Simulation summary

palladium (100) coated with MgO, then NiO, then MgO at a strain of +2%; PBE+U; electronic work function φ: 3.36 eV; ordering energy E_ord: 89.8 meV; work of separation (WoS): 0.743 J/m2
Ag(100)|MgO|NiO at −0.5% strain; VASP (PBE+U); electronic work function φ: 3.68 eV; ordering energy E_ord: 48.1 meV; work of separation (WoS): 0.348 J/m2
Mo(100)|MnO|MgO at +1% strain; VASP (PBE+U); electronic work function φ: 2.82 eV; ordering energy E_ord: -56.9 meV; overlayer stress: 3.76 N/m; work of separation (WoS): 2.64 J/m2
Pt/Co3/Pd1/Ag1; Quantum ESPRESSO (ultrasoft); electronic work function φ: 4.66 eV
Rh/Co3/Rh1/Ag1 at −0.5% strain; spin-polarised PBEsol; electronic work function φ: 4.85 eV; W_sep of the cap: 5.41 J/m2
Co3 film on iridium with a capping layer of Cu2; spin-polarised PBEsol; electronic work function φ: 4.62 eV; W_sep of the cap: 3.77 J/m2
Ag(100)|MgO|MnO at −1.2% strain; VASP (PBE+U); electronic work function φ: 2.90 eV; ordering energy E_ord: 37.5 meV; work of separation (WoS): 0.388 J/m2
Cu (substrate)/Co1/Ni3/Co1/Rh1/Zn2 heterostructure strained by +2%; Quantum ESPRESSO (ultrasoft); electronic work function φ: 4.16 eV
Au(100)|NiO|NiO|NiO at +1% strain; VASP (PBE+U); electronic work function φ: 3.98 eV; ordering energy E_ord: 57.6 meV; work of separation (WoS): 0.403 J/m2
Ag(100)|ZnO|NiO|ZnO at +0.35% strain; VASP (PBE+U); electronic work function φ: 3.76 eV; ordering energy E_ord: 52.2 meV; work of separation (WoS): 0.340 J/m2
Rh/Ni2/Co1/Re1 at −0.5% strain; spin-polarised PBEsol; electronic work function φ: 5.50 eV; W_sep of the cap: 7.07 J/m2
Ag(100)|MnO|NiO at +2% strain; our DFT code (PBE); electronic work function φ: 4.13 eV; ordering energy E_ord: 42.2 meV; overlayer stress: 3.19 N/m; work of separation (WoS): 0.586 J/m2
Au(100)|NiO|MgO at −2% strain; our DFT code (r2SCAN); electronic work function φ: 3.14 eV; ordering energy E_ord: 123 meV; work of separation (WoS): 0.750 J/m2
Mo(100)|CaO|MnO|MnO at −1% strain; VASP (PBE+U); electronic work function φ: 2.51 eV; ordering energy E_ord: 43.1 meV; overlayer stress: -9.85 N/m; work of separation (WoS): 1.63 J/m2